Simulation summary

NiCp(NO) adsorbed on Ni-terminated δ-Ni2Si(100) (axes b < a < c) precovered with 7.6 H per nm², periodic surface cell of 1.05 square nanometres / rev-vdW-DF2 (remark: the layer rearranges into a higher form than its reference, and a lower one may exist) / Ni-N bond length within the adsorbate: 1.84 Å / N-O bond length within the adsorbate: 1.19 Å